First-principles data

## Si(111) surface with each topmost Si atom bonded to one H atom, etch step (*Si)3Si• + CCl4(g) → (*Si)3SiCl + CCl3(g) (the dangling bond taking Cl from CCl4), 1.15 nm² cell
rev-vdW-DF2//r2SCAN+rVV10 results
remark: not checked against measurements
binding energy of the reactant to the surface (negative if bound): -0.41 eV
reaction energy from separated reactants to separated products: -1.30 eV
ΔE_rxn from isolated reactants to adsorbed products (before desorption): -1.57 eV
desorption energy of the gas-phase product: 0.27 eV

## F-terminated α-cristobalite SiO2(101) (4.9 F nm⁻²), etch step (*O)3SiF + HF(g) → (*O)2SiF2 + *OH (HF breaking the Si-O back bond), 1.63 nm² cell
rev-vdW-DF2//r2SCAN+rVV10 results
remark: not checked against measurements
binding energy of the reactant to the surface (negative if bound): -0.19 eV
energy of the product state with respect to the non-interacting reactants: 0.20 eV
net energy change from non-interacting reactants to product at the preferred site among those tested: -0.30 eV

## Si0.5Ge0.5(100)(2×1) with one H per dimer atom, etch step (*Ge)2(*SiH)GeH + HF(g) → (*Ge)(*SiH)GeHF + *GeH (HF breaking the Ge-Ge back bond), 1.22 nm² cell
r2SCAN+rVV10 results
remark: not checked against measurements; one random arrangement of the alloy
initial-state adsorption energy E_ads (negative values indicate binding): -0.23 eV
reaction energy ΔEr from the isolated reactants to the product: 0.30 eV

## amorphous Si3N4 with 4.3 NH2 and 4.3 NH per nm², etch step (*N)3Si(NH2) + HF(g) → (*N)2SiF(NH2) + *NH (HF breaking the Si-N back bond), at the Si that starts bonded to N at 1.72, N at 1.75, N at 1.77 and N at 1.77 Å, whose 1.77 Å bond breaks, 1.16 nm² cell
r2SCAN+rVV10 results
remark: not checked against measurements; one patch of a glass that a learned potential made; one site of one small amorphous model; the surface is metastable, as it has a lower form
binding energy of the reactant to the surface (negative if bound): -1.01 eV

## bromine-covered germanium (001) 2×1 surface, reaction H2(g) + Br* → H* + HBr(g) (exchange with a surface group; the two bonds swap partners) at a surface Ge atom, 2.56 nm² cell
r2SCAN+rVV10 results
remark: not checked against measurements
binding energy before reaction (negative if bound): -0.03 eV
reaction energy from separated reactants to separated products: 0.73 eV
energy of reaction from isolated reactants to adsorbed products, before any product desorbs: 0.53 eV
desorption energy of the gaseous product: 0.19 eV